First-principles data

crystal  system  theory  remark  Ga 1s XPS binding energy shift (initial-state approximation) referenced to the mean of all Ga sites in the defect-free film [eV]  initial-state Ga 1s core-level shift (CLS) from the same atom's binding energy in the pristine structure [eV]
low-density amorphous InGaZnO4 (5.53 g/cm³)  Ga atom (bonded to 4 O; 3.99 Å from the defect) at interstitial H (charge -1; as a hydroxyl; nearest metals Zn at 2.4 Å, Ga at 2.5 Å, In at 2.5 Å, In at 2.8 Å and Ga at 3.2 Å)  r²SCAN  not checked against measurements; a learned potential made the glass; metals trap two of the electrons, and in HSE06 such forms are almost never as stable as charge +1; includes a lasting rearrangement of the glass; without the cell's charged background, about 0.2 eV higher per unit of positive charge; with the core hole its sign may differ  -0.17  -0.34
amorphous Ga2O3  Ga atom (with a share of the trapped electrons; neighbours O at 1.90, 1.92 and 1.95 Å; nearest metal Ga at 2.51 Å; 1.22 Å from the defect) at an O vacancy (charge 0; the missing O was bonded to 3 Ga; nearest metals Ga at 1.2 Å, Ga at 1.9 Å, Ga at 2.5 Å, Ga at 3.3 Å and Ga at 3.4 Å)  r²SCAN  not checked against measurements; a learned potential made the glass; includes a lasting rearrangement of the glass; with the core hole its sign may differ  0.35  0.15